With r2SCAN, we obtain for orthorhombic PtCoNi6 in No. 25 a magnetic moment of 0.83 μB/atom.
With vdW-DF-cx, we obtain for MnPt4Ni5 in P4/m a magnetic moment of 0.70 μB/atom.
With PBEsol+SOC, we obtain for the (110) surface of TiMn2Al in Fm-3m (4.2 Å film) (remark: doubtful) a magnetic moment of 0.99 μB/atom.
With PBEsol, we obtain for BaNiF4 in Cmc21 a magnetic moment of 0.33 μB/atom.